Chemical (antisite) disorder in copper dialuminide (I4/mcm) (long-range order parameter 0.89, where 1 is ordered and 0 random) was studied in DFT (PBEsol), where its rms displacement u_rms of atoms from their lattice sites equals 0.08 Å and its largest principal strain against the perfect crystal at equal volume (in any cell, uncertain by up to 2 points) equals 0.9 %.
Within DFT (PBEsol), chemical (antisite) disorder in pentatungsten trisilicide (I4/mcm) (long-range order parameter 0.76, where 1 is ordered and 0 random) is found to have an rms displacement u_rms of atoms from their lattice sites of 0.19 Å and a largest principal strain against the perfect crystal at equal volume (in any cell, uncertain by up to 2 points) of 1.1 %.
Randomly located silicon vacancy defects (V_Si) in tungsten disilicide (I4/mmm) (12.2 per 100 lattice sites, or 18% of the Si sites) was studied in DFT (PBEsol) (remark: a cell changed shape, which a film might not allow), where its rms displacement u_rms of atoms from their lattice sites equals 0.16 Å and its largest principal strain against the perfect crystal at equal volume (in any cell, uncertain by up to 2 points) equals 4.2 %.
Randomly placed Sc atoms on Al sites in ScAl (Pm-3m) (6.1 per 100 lattice sites, or 12% of the Al sites) was studied in DFT (PBEsol), where its rms displacement u_rms of atoms from their lattice sites equals 0.12 Å and its largest principal strain against the perfect crystal at equal volume (in any cell, uncertain by up to 2 points) equals 0.7 %.
Within DFT (PBEsol), a random distribution of Lu on the Al sublattice of Al2Lu (Fd-3m) (5.9 per 100 lattice sites, or 9% of the Al sites) is found to have an rms displacement u_rms of atoms from their lattice sites of 0.09 Å and a largest principal strain against the perfect crystal at equal volume (in any cell, uncertain by up to 2 points) of 0.4 %.
A random distribution of Cl on the N sublattice of ditantalum nitride (P-3m1) (3.0 per 100 lattice sites, or 9% of the N sites) was studied in DFT (PBEsol) (remark: many defects may have changed form on relaxing), where its rms displacement u_rms of atoms from their lattice sites equals 0.14 Å and its largest principal strain against the perfect crystal at equal volume (in any cell, uncertain by up to 2 points) equals 1.3 %.
Randomly located rhodium vacancy defects (V_Rh) in rhodium silicide (Pnma) (12.0 per 100 lattice sites, or 24% of the Rh sites) was studied in DFT (PBEsol), where its rms displacement u_rms of atoms from their lattice sites equals 0.21 Å and its largest principal strain against the perfect crystal at equal volume (in any cell, uncertain by up to 2 points) equals 2.6 %.
Randomly located carbon interstitial defects (C_i) in molybdenum (Im-3m) (6.0 per 100 lattice sites) was studied in DFT (PBEsol), where its rms displacement u_rms of atoms from their lattice sites equals 0.16 Å, its largest principal strain against the perfect crystal at equal volume (in any cell, uncertain by up to 2 points) equals 0.9 % and its average number of molybdenum atoms coordinating an interstitial equals 6.